Simulation summary

The (11-20) face of VTlF<sub>2</sub> (R-3m, #166) (8.2 Å thick) was studied in PBEsol (remark: doubtful), where its DOS near E<sub>F</sub> (about ±0.2 eV) equals 0.385 states/eV per atom.
Neutral interstitial fluorine in CrAuF<sub>6</sub> (R-3, #148) (pure-element reservoirs, 32-atom supercell) was studied in r2SCAN+rVV10 (remark: doubtful: the cell isn't fully relaxed), where its E<sub>form</sub> equals 0.09 eV.
Within PBEsol, the (11-20) face of Lu<sub>2</sub>O<sub>2</sub>Se (P-3m1, #164) (7.4 Å thick) is found to have a CBM depth below vacuum of 2.57 eV.
Within LDA, a sheet of V2CdBr6 (C2/m) (1 layer) (remark: not the ground state) is found to have an energy of cleavage of 0.16 J/m^2.
Pd<sub>8</sub>Al (I4/mmm, #139) was studied in HSE06 (remark: doubtful: it includes the strain energy of another functional's geometry), where its enthalpy of formation equals -0.39 eV per atom.
The (001) surface of rock-salt InSe (Fm-3m) (8.7 Å film) was studied in HSE06, where its calculated electronic band gap equals 0.00 eV. When bulk InSe (phase not stated) is measured, the band gap is 1.3 eV (298 K, direct, bulk).
Zr<sub>4</sub>AuGaN<sub>2</sub> (P-6m2, #187) was studied in OFR2 (remark: doubtful: it includes the strain energy of another functional's geometry), where its enthalpy of formation equals -1.26 eV per atom.
As substituting for S (next to 1 Hf and 2 Zr) in HfZr3S4Se4 (P3) (1 in 12) was studied in PBEsol (remark: doubtful: it includes the strain energy of another functional's geometry), where its ΔE<sub>sub</sub> equals 2.45 eV.
Within PBEsol, Si5Ge3N16 (P-1) is found to have a cell volume per atom of 7.8 A^3/atom.
Within r²SCAN, Rh<sub>2</sub>Pt<sub>4</sub>In<sub>3</sub>Sn<sub>5</sub> (Pm, #6) is found to have a cell volume per atom of 20.8 A^3/atom.
The (11-20) face of Hf<sub>4</sub>C<sub>2</sub>AsS (P-6m2, #187) (5.0 Å thick) was studied in r²SCAN, where its ⟨d<sub>NN</sub>⟩ equals 2.313 Å, its slab thickness between the outermost nuclei equals 4.128 Å and its shortest interatomic distance equals 2.172 Å.
Within r²SCAN, a neutral Mg-on-Ir antisite (site 2 of 2) in Mg3Ir2ZnSi2 (P3m1) (32-atom cell, from the pure elements) is found to have an E<sub>form</sub> of 3.84 eV.